We ran HSE06 on oxygen-vacancy–hydrogen complex near the interface of an amorphous Al2O3 film on amorphous InGaZn4O7 (1.9 Å into the a-Al2O3 from interface 1) (remark: one site in one model; one charge is only metastable; the passivant doesn't stay bonded at the defect; this method missed its lab check) and found that its transition level above valence band of amorphous InGaZn4O7 (+3/+1) is 2.87 eV.